hydroxylated (101) face of α-cristobalite SiO$_2$ with 4.9 OH nm⁻² present as single silanols, band of the O-H stretch of hydrogen-bonded OH bonded to Hf and Si (mixed with the O-H stretch of hydrogen-bonded OH bonded to Si; one mode per cell) at the reacting site after the step O-HfI3* + H2O → O-HfI2(OH)* + HI (earlier: HfI4 binds at O-H and loses I as HI), slab model with a cell area of 1.6 nm²
functional: rev-vdW-DF2
remark: not checked against measurements; the product may have lower forms
out-of-plane IR intensity per cell: 210 km/mol